[DFT (r2SCAN)] Sn segregated at the Σ9 (114)[11̄0] symmetric tilt grain boundary in bcc Mo, on a Mo site at a distance of 1.9 Å from the grain boundary plane, 1 solute atom per 0.84 nm² of boundary (remark: this method missed its lab check): segregation energy from a substitutional site in bulk Mo (negative if bound) = -0.52 eV